DFT results

cubic MgAg₂Cd [Fm3̄m, No. 225], (110)-oriented surface, 9.3 Å slab
functional: DFT (r2SCAN)
remark: doubtful
density of states within about 0.2 eV of the Fermi level: 0.353 states/eV per atom

MoGeSi [I4mm], (110) surface, 4.6 Å film
functional: DFT-PBE
density of states within about 0.2 eV of the Fermi level: 0.768 states/eV per atom